bct In, Zr in dilute solid solution
functional: r²SCAN
solution energy of Zr on the In site: -0.48 eV
solution energy of Zr on the In site at saturation: 1.06 eV
Zr_In defect relaxation volume ΔV_rel: -16.6 Å3